We ran PBE on orthorhombic W2Ta (space group Fmmm) (+1.5% biaxial strain parallel to (001)) (remark: without LO-TO splitting) and found that its ω_max(Γ) is 188 1/cm. We ran r²SCAN+rVV10 on hexagonal vanadium mononitride (space group P6_3/mmc) (+1.5% biaxial strain parallel to (0001)) and found that its computed energy gap is 0.00 eV. When unstrained VN (NaCl type, Fm-3m) is measured, the band gap is 0 eV (a metal, no gap). We ran MACE-MPA-0 (machine-learned potential) on spinel tricobalt tetrasulfide (under uniaxial strain of +0.75% in the [001] direction) and found that its total energy per atom referenced to zero strain is 0.396 meV atom⁻¹ and its longitudinal stress in uniaxial tension (+) or compression (−) is 1.187 GPa. When SnGeS2Se2 (space group Pm) (+2.4% uniaxial strain along [001], other dimensions held) is calculated with B3LYP, the computed energy gap is 1.32 eV. We ran PBEsol on Li2IrCd (space group F-43m) and found that its density of states within about 0.2 eV of the Fermi energy is 0.337 states/eV per atom, its Fermi-surface average of v_F is 5.484 10⁵ m/s, its polycrystalline shear modulus in the Voigt-Reuss-Hill approximation is 21.90 GPa, its Young's modulus (Voigt–Reuss–Hill average) is 60.50 GPa, its stiffness matrix element C11 is 91.13 GPa and its stiffness matrix element C12 is 81.63 GPa. We ran HSE06@PBE on tetragonal ZrHfSi2O8 (space group I-4m2) and found that its computed lowest direct band-gap energy E_dir is 7.383 eV. We ran Tersoff (force field) on rhombohedral Ge3Si11 (space group R3m) and found that its polycrystalline shear modulus in the Voigt-Reuss-Hill approximation is 53.19 GPa, its Young's modulus (Voigt–Reuss–Hill average) is 133.9 GPa, its stiffness matrix element C11 is 174.1 GPa, its stiffness matrix element C12 is 57.75 GPa, its stiffness matrix element C13 is 46.74 GPa and its stiffness matrix element C33 is 183.0 GPa. When InSnBr3 (space group Pnma) is calculated with PBE, the m_e* is 0.33 m₀.